* MgTaNbO6 (P-421m), (100) surface, 9.5 Å film: HSE06@PBE calculated band gap 4.87 eV
* Zr$_{2}$CS MAX phase (11$\bar{2}$0) surface (P6$_{3}$/mmc, No. 194), d$_{slab}$ = 6.8 Å: PET-OMat-S (machine-learned potential) surface energy 2.07 J/m2
* Si$_{4}$GeC$_{3}$ (P3m1, No. 156): DFT (PBEsol) volume 13.1 Å³/atom
* BaSrRuO$_{4}$ (I4mm, No. 107): MACE-MPA-0 (machine-learned potential) volume 15.0 Å³/atom
* rock-salt NbC (Fm-3m), (001) surface, 11.1 Å film: DFT (PBEsol) density of states within about 0.2 eV of the Fermi level 0.357 states/eV per atom
* SnSi2CGe2 (P3m1): DFT (PBEsol) lattice constant a 3.798 Å, lattice constant c 9.349 Å
* Ti$_{2}$N$_{2}$S (Cmc2$_{1}$, No. 36): MACE-MPA-0 (machine-learned potential) bulk modulus 21 GPa
* AuCu$_{3}$ (P$\bar{6}$m2, No. 187): EAM (force field) shear modulus (Hill average) 22.36 GPa, Young's modulus (Hill average) 63.35 GPa, elastic constant C11 149.7 GPa, elastic constant C12 122.9 GPa, elastic constant C13 96.29 GPa, elastic constant C33 218.9 GPa; vs measured: AuCu3 (fcc, Fm-3m): Young's modulus = 114.74 GPa (polycrystal)